Calculated properties

Calculations on SnSi3 [Cmcm] with GFN1-xTB (tight binding) yield an elastic Debye temperature of 343.4 K.